trigonal ScIn2N3 in P3m1, neutral Sc-on-In antisite (Sc_{In}) (site 1 of 2), 24-atom simulation cell, with respect to the elemental phases / PET-OMat-S (machine-learned potential) / defect formation energy: -3.39 eV
orthorhombic MgNi5 in Cmmm, (010) slab, 10.7 Å thin film / PBEsol / net moment: 0.40 μB per atom
monoclinic InGa2PSb2 in Cm, (010) slab, 4.2 Å thin film / HSE06 / calculated smallest direct gap: 2.047 eV
tetragonal Ba4Bi2O in I4mm, (100) slab, 7.8 Å thin film / PBEsol+D3(BJ) / work function: 1.80 eV
A15 Mo3Pt, Co dopant on a Pt site (Co_{Pt}), substituted fraction x = 1/8 / vdW-DF-cx / density of states within about 0.4 eV of the Fermi level: 1.055 states/eV per atom / spin polarisation near the Fermi level: -4.09 % / net spin moment of the cell: 1.262 μB / largest spin moment on one atom: 0.922 μB
Cu2Al2SSe3 in C2, Co substituting for Cu, 8.33% Co / r2SCAN+rVV10 / net spin moment of the cell: 2 μB / largest spin moment on one atom: 1.822 μB
monoclinic In4AsSb3 in C2/m, (010) slab, 4.2 Å thin film / r²SCAN / work function: 4.67 eV
monoclinic WMo2STeSe4 in Cm / rev-vdW-DF2 / energy of mixing from WMo2SSe5 and WMo2STe5 in the Cm structure: 6.851 meV/atom
Sn2Ge2SSe7 in Pm, Ga substituting for Ge (next to 2 S and 4 Se), 1 in 4 / rVV10 / substitution energy: -0.45 eV
tetragonal YSc2Al in P4mm / HSE06 / density of states within about 0.2 eV of the Fermi level: 0.949 states/eV per atom / mean Fermi velocity: 2.531 10⁵ m/s
hexagonal MnFe3 in P6_3/mmc / TM (remark: doubtful: it includes the strain energy of another functional's geometry) / energy of formation: 0.34 eV per atom
tetragonal TaRu2Pt in P4/mmm, neutral Pt vacancy (V_{Pt}), calculated in a cell of 32 atoms / N12 / density of states within about 0.4 eV of the Fermi level: 0.847 states/eV per atom
FrCuF3 in I4/mcm / r2SCAN0 (remark: doubtful: the k-mesh, or the interpolation on it, may be too coarse) / calculated gap between filled and empty levels: 0.510 eV
rhombohedral BaRh2Sb in R-3m, (10-10) slab, 6.5 Å thin film / r²SCAN / mean distance to the nearest neighbour: 2.703 Å / distance between the film's outermost nuclei: 5.309 Å / shortest distance between two atoms: 2.515 Å
MgCd3S3Se in Cm, (010) surface, 8.3 Å film / HSE06 / calculated smallest direct gap: 2.898 eV
rhombohedral SrCoGe2 in R-3m, (11-20) slab, 6.0 Å thin film / PBEsol / mean distance to the nearest neighbour: 2.547 Å / distance between the film's outermost nuclei: 4.406 Å / shortest distance between two atoms: 2.339 Å
tetragonal AgCd2AlO4 in I-42m, (100) slab, 7.6 Å thin film / r²SCAN / surface energy: 1.35 J/m²
monoclinic Sc8C5 in C2/m / OFR2 / density of states within about 0.4 eV of the Fermi level: 0.576 states/eV per atom
orthorhombic CaNiGa2 in Cmcm, (001) slab, 13.8 Å thin film / optPBE-vdW (remark: doubtful: it includes the strain energy of another functional's geometry) / surface energy: 1.16 J/m²
SrNi4O8 in R-3m / r²SCAN / lattice constant a: 5.663 Å / lattice constant c: 17.86 Å
orthorhombic In3GaAlSb5 in Imm2, neutral Ga-on-Sb antisite (Ga_{Sb}) (site 3 of 5), 30-atom simulation cell, with respect to the elemental phases / HSE06 (remark: doubtful: it includes the strain energy of another functional's geometry) / defect formation energy: 1.85 eV
A15 Cr3Rh in Pm-3n, Y dopant on a Cr site (Y_{Cr}), substituted fraction x = 1/24 / MS-PBEl (remark: doubtful) / density of states within about 0.4 eV of the Fermi level: 0.926 states/eV per atom / spin polarisation near the Fermi level: 5.10 % / net spin moment of the cell: 17.69 μB / largest spin moment on one atom: 2.855 μB
monoclinic PtSSe in C2/m, free-standing 2D crystal, 2L / r²SCAN / ionization potential: 5.63 eV
monoclinic Bi2InO4F in C2/m / vdW-DF-cx (remark: doubtful: it includes the strain energy of another functional's geometry) / energy of formation: -1.63 eV per atom